First-principles data

Crystal, Space group, Case, Theory, Remark, Result
rock-salt cesium iodide, -, "+3% biaxial strain in the (111) plane, other dimensions held", PBE, -, E_strain 6.005 meV per atom; average in-plane stress (σxx + σyy)/2 (tensile > 0) 0.493 GPa
monoclinic zirconium dioxide, P2_1/c, -2% uniaxial strain along [001], rigid-ion Morse (force field), -, "E_strain 2.846 meV per atom; σ (uniaxial, tension positive) -4.095 GPa"
L12 Pt3Ga, Pm-3m, "+4.5% uniaxial strain along [001], other dimensions held", PBE, doubtful, E_strain 26.35 meV per atom
Si2CGe, Pm, +2.4% uniaxial strain along [001], PET-OMat-S (machine-learned potential), -, "E_strain 4.398 meV per atom; σ (uniaxial, tension positive) 3.802 GPa"